DFT-r2SCAN gives oxygen-deficient m-Hf0.5Zr0.5O2, S.G. P21/c, 3.12% of the oxygen sublattice vacant without charge compensation (clamped to the polar phase's (001) plane at 0% biaxial strain, in its own lowest orientation, one quasi-random Hf16Zr16O62 cell) (remark: not checked against measurements) an average clamped static dielectric constant of 19.2, a strain-clamped static relative permittivity normal to the film, longest cell axis out of plane and unique twofold axis in plane of 16.0, a mean electronic dielectric constant of 5.14, a smallest principal static relative permittivity, strain-clamped of 15.7, an intermediate principal low-frequency dielectric constant at constant strain, ionic plus electronic of 20.3 and a largest principal low-frequency dielectric constant, clamped (fixed strain) of 21.4.
r2SCAN+rVV10 predicts that ZrO2 in the tetragonal P42/nmc structure with Co replacing 9.38% of the cations, charge-balanced by vacancies on 4.69% of the O sites (stress-free, one quasi-random Zr29Co3O61 cell) (remark: this method missed its lab check) has an average clamped static dielectric constant of 32.8, a smallest principal static relative permittivity, strain-clamped of 21.4, an intermediate principal low-frequency dielectric constant at constant strain, ionic plus electronic of 35.1 and a largest principal low-frequency dielectric constant, clamped (fixed strain) of 41.9.
r2SCAN+rVV10 predicts that monoclinic ZrO2, space group P21/c, doped with calcium (3.12% of cation sites) and containing 1.56% compensating oxygen vacancies (clamped to the polar phase's (001) plane at -3% biaxial strain, in its own lowest orientation, one quasi-random Zr31CaO63 cell) (remark: not checked against measurements) has an average clamped static dielectric constant of 18.3, a strain-clamped static relative permittivity normal to the film, longest cell axis out of plane and unique twofold axis in plane of 16.0, a mean electronic dielectric constant of 4.86, a smallest principal static relative permittivity, strain-clamped of 15.8, an intermediate principal low-frequency dielectric constant at constant strain, ionic plus electronic of 19.1 and a largest principal low-frequency dielectric constant, clamped (fixed strain) of 20.2.
DFT (LDA) predicts that HfO2 in the tetragonal P42/nmc phase with 6.25% lanthanum and 6.25% tantalum substitution on the cation sublattice (clamped to the polar phase's (001) plane at -2% biaxial strain, in its own lowest orientation, one quasi-random Hf28La2Ta2O64 cell) (remark: the same calculation in r2SCAN+rVV10 missed its lab check; the tetragonal cell is distorted, and is tetragonal only on average) has an average clamped static dielectric constant of 31.2, a static ε_zz at fixed strain (z along both the film normal and the fourfold axis) of 20.2, a smallest principal static relative permittivity, strain-clamped of 20.1, an intermediate principal low-frequency dielectric constant at constant strain, ionic plus electronic of 34.5 and a largest principal low-frequency dielectric constant, clamped (fixed strain) of 38.9.
r2SCAN+rVV10 gives polar orthorhombic Hf0.5Zr0.5O2 (space group 29) with cation-site Ca at 6.25% and compensating O vacancies on 3.12% of the O sublattice ((111) film at -2% biaxial strain, one quasi-random Hf15Zr15Ca2O62 cell) (remark: not checked against measurements) an average clamped static dielectric constant of 22.5, an out-of-plane static relative permittivity of the film, strain-clamped of 24.2, a mean electronic dielectric constant of 4.77, an ε_11^S (static, a = long axis) of 19.2, a constant-strain static dielectric constant, b-axis component of 21.9 and an ε_c at fixed strain (static, polar axis) of 26.3.
DFT-PBEsol gives ZrO2 in the tetragonal P42/nmc structure with La replacing 12.5% of the cations, charge-balanced by vacancies on 3.12% of the O sites (clamped to the polar phase's (111) plane at 0% biaxial strain, in its own lowest orientation, one quasi-random Zr28La4O62 cell) (remark: the same calculation in r2SCAN+rVV10 missed its lab check; the tetragonal cell is distorted, and is tetragonal only on average) an average clamped static dielectric constant of 47.5, a static relative permittivity perpendicular to the film plane, strain held fixed, 4-fold axis inclined about 55° to the normal of 37.3, a smallest principal static relative permittivity, strain-clamped of 27.6, an intermediate principal low-frequency dielectric constant at constant strain, ionic plus electronic of 41.1 and a largest principal low-frequency dielectric constant, clamped (fixed strain) of 73.7.
r2SCAN+rVV10 predicts that ZrO2 in the tetragonal P42/nmc structure with Ga replacing 6.25% of the cations, charge-balanced by vacancies on 1.56% of the O sites (clamped to the polar phase's (001) plane at -3% biaxial strain, in its own lowest orientation, one quasi-random Zr30Ga2O63 cell) (remark: this method missed its lab check) has an average clamped static dielectric constant of 36.0, a static ε_zz at fixed strain (z along both the film normal and the fourfold axis) of 18.3, a smallest principal static relative permittivity, strain-clamped of 18.3, an intermediate principal low-frequency dielectric constant at constant strain, ionic plus electronic of 39.8 and a largest principal low-frequency dielectric constant, clamped (fixed strain) of 49.9.
r2SCAN+rVV10 gives tetragonal (P42/nmc) HfO2 with Zr on 50% of the cation sites, with the dopants filling adjacent cation planes in turn, normal to the polar phase's b axis (stress-free, Hf16Zr16O64 cell) (remark: this method missed its lab check; functionals disagree widely) an average clamped static dielectric constant of 60.4, a smallest principal static relative permittivity, strain-clamped of 17.5, an intermediate principal low-frequency dielectric constant at constant strain, ionic plus electronic of 80.1 and a largest principal low-frequency dielectric constant, clamped (fixed strain) of 83.6.
DFT (LDA) predicts that polar orthorhombic HfO2 (space group 29) with cation-site Mg at 3.12% and compensating O vacancies on 1.56% of the O sublattice ((001) film at -2% biaxial strain, one quasi-random Hf31MgO63 cell) (remark: not checked against measurements) has an average clamped static dielectric constant of 19.8, an out-of-plane static relative permittivity of the film, strain-clamped of 20.9, a mean electronic dielectric constant of 5.10, an ε_11^S (static, a = long axis) of 17.6, a constant-strain static dielectric constant, b-axis component of 20.9 and an ε_c at fixed strain (static, polar axis) of 20.9.
DFT-HSE06 gives tetragonal (P42/nmc) ZrO2 with Zn on 9.38% of the cation sites and compensating vacancies on 4.69% of the O sites (stress-free, one quasi-random Zr29Zn3O61 cell) (remark: the same calculation in r2SCAN+rVV10 missed its lab check; the tetragonal cell is distorted, and is tetragonal only on average) an average clamped static dielectric constant of 27.6, a smallest principal static relative permittivity, strain-clamped of 24.5, an intermediate principal low-frequency dielectric constant at constant strain, ionic plus electronic of 27.7 and a largest principal low-frequency dielectric constant, clamped (fixed strain) of 30.6.
DFT-HSE06 gives Y-Ta co-doped m-HfO2 (P21/c), 6.25 cat% Y and 6.25 cat% Ta (stress-free, one quasi-random Hf28Y2Ta2O64 cell) an average clamped static dielectric constant of 17.6, a smallest principal static relative permittivity, strain-clamped of 14.7, an intermediate principal low-frequency dielectric constant at constant strain, ionic plus electronic of 18.2 and a largest principal low-frequency dielectric constant, clamped (fixed strain) of 19.9.
r2SCAN+rVV10 with PBEsol's Born charges and ε∞ gives Zr-substituted rutile TiO2 (1 Zr_Ti per 8-f.u. cell) (stress-free, space group C2/m, the ideal rutile cell's axes a ≤ b, single domain at 0 K and fixed strain) (remark: this method missed its lab check; undoped rutile TiO2 comes out much too soft) an average static permittivity ⟨ε_s⟩ of 190, an ε_s along a of 162, a static relative permittivity along the b axis of 162 and a static permittivity parallel to the c axis of 245.